First-principles data

Calculations on Zr₃AuC in Cmcm with GGA-PBEsol yield a lowest zone-center optical phonon frequency (negative if imaginary) of 81.47 1/cm. Calculations on the (010) surface of W3Mo2Ni in Amm2 (6.4 Å film) with GGA-PBEsol yield a γ_surf of 3.33 J/m². With r²SCAN, we obtain for the Sc_Ca defect (12-fold site) in Ca₃Pd₉B₂Ge in P-3 (1 in 9) an a-axis lattice constant of 5.795 Å, a c-axis lattice parameter of 8.733 Å, an average bond length at the dopant site (12 nearest neighbors) of 2.850 Å and a per-atom volume change ΔV/V_0 of -0.472 %. Calculations on the Nb_Mo defect in Na₂MoO₄ in Fddd (1 in 4) with GGA-PBEsol yield a substitution energy E_sub of 1.13 eV. With r²SCAN, we obtain for Ti₂MoC₂Si in P6₃mc an a-axis lattice constant of 3.072 Å and a c-axis lattice parameter of 17.39 Å. With r²SCAN+SOC, we obtain for the (100) surface of HfCuSi2 in P4/nmm (7.3 Å film) a vacuum work function of 4.45 eV. With MACE-MPA-0+D3(BJ) (machine-learned potential), we obtain for Mg₂TeCl₂ in C2/m a polycrystalline shear modulus in the Voigt-Reuss-Hill approximation of 17.43 GPa, a modulus of elasticity (Hill average) of 42.63 GPa, a C11 of 58.56 GPa, a C12 of 16.34 GPa, a C13 of 12.81 GPa and a C33 of 36.40 GPa. With r²SCAN, we obtain for the neutral v_O defect (site 1 of 4) in V₃MnO₈ in C2 (24-atom cell, from the pure elements) (remark: not the ground state) a formation enthalpy of 5.18 eV.